Simulation summary

TiMgSb2O8 [Cmmm], temperature: 300, grain: 20, mass of: Ti, mass: 121.8 by Boltzmann equation in PET-MAD, on a structure that the potential relaxed and DFT didn't, with Ti's mass set to 121.8 -> wave-like tunneling fraction of κ_L at room temperature from the Boltzmann transport equation with a machine learning potential and one element's atomic mass altered 1.78 %, Γ_4ph/Γ_total of heat-carrying modes (300 K, MLIP-based BTE, modified mass for one element) 5.7 %, κ-weighted median phonon MFP at room temperature with mass substitution on one element (Boltzmann transport, ML force field) 52.1 nm, a-axis phonon thermal conductivity κ_ph at room temperature (Boltzmann transport, machine-learned force field, one element's mass artificially changed) 12.70 W/mK, κ_L along b at room temperature (BTE, MLIP, one element's mass modified) 21.32 W/mK, κ_lat,c (300 K, BTE, ML potential, mass substitution on one element) 22.68 W/mK
Hf4LaSr2TlO12 [Pm], temperature: 300, mass of: Tl, mass: 87.6 by Boltzmann equation in PET-MAD, on a structure that the potential relaxed and DFT didn't, with Tl's mass set to 87.6 -> wave-like tunneling fraction of κ_L at room temperature from the Boltzmann transport equation with a machine learning potential and one element's atomic mass altered 25.53 %, Γ_4ph/Γ_total of heat-carrying modes (300 K, MLIP-based BTE, modified mass for one element) 5.6 %, κ-weighted median phonon MFP at room temperature with mass substitution on one element (Boltzmann transport, ML force field) 6.6 nm, a-axis phonon thermal conductivity κ_ph at room temperature (Boltzmann transport, machine-learned force field, one element's mass artificially changed) 2.72 W/mK, κ_L along b at room temperature (BTE, MLIP, one element's mass modified) 2.43 W/mK, κ_lat,c (300 K, BTE, ML potential, mass substitution on one element) 2.62 W/mK
osmium disulfide [Pa-3], temperature: 300, mass of: S, mass: 4.0 by Boltzmann equation in PET-MAD, on a structure that the potential relaxed and DFT didn't, with S's mass set to 4 -> wave-like tunneling fraction of κ_L at room temperature from the Boltzmann transport equation with a machine learning potential and one element's atomic mass altered 0.49 %, Γ_4ph/Γ_total of heat-carrying modes (300 K, MLIP-based BTE, modified mass for one element) 2.1 %, κ-weighted median phonon MFP at room temperature with mass substitution on one element (Boltzmann transport, ML force field) 341.8 nm, a-axis phonon thermal conductivity κ_ph at room temperature (Boltzmann transport, machine-learned force field, one element's mass artificially changed) 71.27 W/mK, κ_L along b at room temperature (BTE, MLIP, one element's mass modified) 71.27 W/mK, κ_lat,c (300 K, BTE, ML potential, mass substitution on one element) 71.27 W/mK
Pt3TiO8 [Pmc21], temperature: 300, grain: 50, mass of: Ti, mass: 195.0 by Boltzmann equation in PET-MAD, on a structure that the potential relaxed and DFT didn't, with Ti's mass set to 195 -> wave-like tunneling fraction of κ_L at room temperature from the Boltzmann transport equation with a machine learning potential and one element's atomic mass altered 0.66 %, Γ_4ph/Γ_total of heat-carrying modes (300 K, MLIP-based BTE, modified mass for one element) 3.9 %, κ-weighted median phonon MFP at room temperature with mass substitution on one element (Boltzmann transport, ML force field) 145.7 nm, a-axis phonon thermal conductivity κ_ph at room temperature (Boltzmann transport, machine-learned force field, one element's mass artificially changed) 34.85 W/mK, κ_L along b at room temperature (BTE, MLIP, one element's mass modified) 13.38 W/mK, κ_lat,c (300 K, BTE, ML potential, mass substitution on one element) 23.33 W/mK
aluminum antimonate [I4_1md], temperature: 300, mass of: Sb, mass: 92.9 by Boltzmann equation in PET-MAD, on a structure that the potential relaxed and DFT didn't, with Sb's mass set to 92.9 -> wave-like tunneling fraction of κ_L at room temperature from the Boltzmann transport equation with a machine learning potential and one element's atomic mass altered 1.95 %, Γ_4ph/Γ_total of heat-carrying modes (300 K, MLIP-based BTE, modified mass for one element) 2.2 %, κ-weighted median phonon MFP at room temperature with mass substitution on one element (Boltzmann transport, ML force field) 57.4 nm, a-axis phonon thermal conductivity κ_ph at room temperature (Boltzmann transport, machine-learned force field, one element's mass artificially changed) 25.68 W/mK, κ_L along b at room temperature (BTE, MLIP, one element's mass modified) 25.68 W/mK, κ_lat,c (300 K, BTE, ML potential, mass substitution on one element) 33.90 W/mK
ordered BeSe0.8S0.2 [I-4m2], temperature: 300, mass of: Be, mass: 65.4 by Boltzmann equation in PET-MAD, on a structure that the potential relaxed and DFT didn't, with Be's mass set to 65.4 -> wave-like tunneling fraction of κ_L at room temperature from the Boltzmann transport equation with a machine learning potential and one element's atomic mass altered 0.67 %, Γ_4ph/Γ_total of heat-carrying modes (300 K, MLIP-based BTE, modified mass for one element) 6.4 %, κ-weighted median phonon MFP at room temperature with mass substitution on one element (Boltzmann transport, ML force field) 145.8 nm, a-axis phonon thermal conductivity κ_ph at room temperature (Boltzmann transport, machine-learned force field, one element's mass artificially changed) 35.47 W/mK, κ_L along b at room temperature (BTE, MLIP, one element's mass modified) 35.47 W/mK, κ_lat,c (300 K, BTE, ML potential, mass substitution on one element) 23.92 W/mK
BaSrCe2As4 [Imma], temperature: 300, mass of: Sr, mass: 226.0 by Boltzmann equation in PET-OMat, on a structure that the potential relaxed and DFT didn't, with Sr's mass set to 226 -> wave-like tunneling fraction of κ_L at room temperature from the Boltzmann transport equation with a machine learning potential and one element's atomic mass altered 4.53 %, Γ_4ph/Γ_total of heat-carrying modes (300 K, MLIP-based BTE, modified mass for one element) 6.9 %, κ-weighted median phonon MFP at room temperature with mass substitution on one element (Boltzmann transport, ML force field) 31.9 nm, a-axis phonon thermal conductivity κ_ph at room temperature (Boltzmann transport, machine-learned force field, one element's mass artificially changed) 3.66 W/mK, κ_L along b at room temperature (BTE, MLIP, one element's mass modified) 3.47 W/mK, κ_lat,c (300 K, BTE, ML potential, mass substitution on one element) 3.59 W/mK
CaTe2 [Pa-3], temperature: 300, mass of: Ca, mass: 173.0 by Boltzmann equation in PET-MAD, on a structure that the potential relaxed and DFT didn't, with Ca's mass set to 173 -> wave-like tunneling fraction of κ_L at room temperature from the Boltzmann transport equation with a machine learning potential and one element's atomic mass altered 18.55 %, Γ_4ph/Γ_total of heat-carrying modes (300 K, MLIP-based BTE, modified mass for one element) 12.9 %, κ-weighted median phonon MFP at room temperature with mass substitution on one element (Boltzmann transport, ML force field) 5.3 nm, a-axis phonon thermal conductivity κ_ph at room temperature (Boltzmann transport, machine-learned force field, one element's mass artificially changed) 0.75 W/mK, κ_L along b at room temperature (BTE, MLIP, one element's mass modified) 0.75 W/mK, κ_lat,c (300 K, BTE, ML potential, mass substitution on one element) 0.75 W/mK